Calculated properties

Within DFT (PBEsol), PtNiGeSi [Pmn2₁] (applied [100]–[010] shear of +0.75%) is found to have a ⟨dNN⟩ of 2.365 angstrom, a smallest first-neighbour distance of silicon of 2.330 angstrom and a longest Si bond length in the first coordination shell of 2.850 angstrom.
cubic VN (at the lattice parameters of VC) was studied in DFT-LDA, where its total magnetic moment per atom equals 0.00 μ_B/atom.
Within SCAN, AsCuS2 [P3m1] is found to have a hole effective mass (harmonic mean over directions) of 0.358 m₀.
Within HSE06@PBE, SrAgOF [P4/nmm] is found to have a calculated energy gap of 1.54 eV.
LaAu₂ [P6/mmm] was studied in DFT (PBEsol), where its wavenumber of the lowest-lying optical phonon at the Brillouin zone centre (negative if imaginary) equals 55.91 1/cm.
Within MACE-MPA-0 (machine-learned potential), LuTiTeO6 [P312] is found to have a volume of 12.7 Å³ per atom.
Mg₂GeSnO₆ [Cc] was studied in DFT (PBE), where its volume equals 13.2 Å³ per atom.
HfZr₃O₈ [P4/mmm] (at p = 7.5 GPa) was studied in DFT (PBEsol), where its calculated energy gap equals 3.41 eV.
An atomically thin sheet of In₂SeS (under an in-plane biaxial strain of +1%) was studied in DFT (PBE) (remark: without LO-TO splitting), where its maximum zone-center phonon frequency (no LO-TO splitting) equals 256 1/cm.
Al3Ag [Pm-3m] was studied in MACE-MPA-0 (machine-learned potential), where its vL (polycrystal) equals 4.454 km/s, its transverse elastic wave velocity in the polycrystal equals 1.536 km/s and its ΘD (elastic) equals 203.5 K.
TiBiFe₂O₆ [R3] ((0001) in-plane biaxial strain of +2%) was studied in DFT (PBEsol), where its strain perpendicular to the (0001) plane equals -2.476 %.
Mg₄As₂O₉ [P3̄c1] ((0001) in-plane biaxial strain of -1.2%) was studied in HSE06+D3(BJ), where its calculated energy gap equals 5.08 eV.